MACE-MPA-0 (machine-learned potential) predicts that Ti5Co6Ni (space group Immm) has a formation enthalpy of -0.37 eV per atom.